Computed values

Task: estimate the RPBE on rescaled r2SCAN geometries result for a freestanding (110) thin film (t = 0.7 nm) of Nb (Im-3m) (3 atomic layers thick, top surface covered by an ordered oxygen overlayer at 6.4 atoms nm⁻², T = 300 K, current ∥ [001]) (remark: not checked against measurements).
Answer: Sharvin conductance per unit width with EF shifted by -0.2 eV 11.0 G₀/nm, Sharvin conductance per unit width with EF shifted by -0.1 eV 11.4 G₀/nm, Sharvin conductance per unit width with EF shifted by +0.1 eV 10.5 G₀/nm and Sharvin conductance per unit width with EF shifted by +0.2 eV 10.3 G₀/nm

Task: estimate the PBEsol + non-self-consistent spin-orbit coupling on rescaled r2SCAN geometries result for a freestanding (111) thin film (t = 2.97 nm) of TaC (Fm-3m) (23 atomic planes, both outermost planes Ta, [1-21] transport at 300 K) (remark: not checked against measurements).
Answer: Sharvin conductance per unit width 21.3 G₀/nm, ballistic electrical conductance divided by cross-section area 0.558 ×10¹⁵ S/m², ballistic conductance per area normalized to the bulk value 0.502 and σ/σ_bulk in the constant relaxation time approximation with τ = τ_bulk 0.321

Task: estimate the PBEsol on rescaled r2SCAN geometries result for a freestanding (112) thin film (t = 1.17 nm) of Al3Hf (I4/mmm) (TiAl3-type structure, 5 atomic layers, 300 K, conduction along [1-10]) (remark: not checked against measurements).
Answer: Sharvin conductance per unit width 5.35 G₀/nm, ballistic electrical conductance divided by cross-section area 0.353 ×10¹⁵ S/m², ballistic conductance per area normalized to the bulk value 0.764 and σ/σ_bulk in the constant relaxation time approximation with τ = τ_bulk 0.442

Task: estimate the PBEsol on rescaled r2SCAN geometries result for a freestanding (11-20) thin film (t = 0.65 nm) of MoP (P-6m2) (4 atomic layers thick, top surface covered by an ordered fluorine overlayer at 5.6 atoms nm⁻², T = 300 K, current ∥ [0001]) (remark: not checked against measurements).
Answer: Sharvin conductance per unit width 6.19 G₀/nm, ballistic electrical conductance divided by cross-section area 0.746 ×10¹⁵ S/m², ballistic conductance per area normalized to the bulk value 0.984, σ/σ_bulk in the constant relaxation time approximation with τ = τ_bulk 0.587 and ballistic conductance relative to the clean film along the same crystal direction 1.12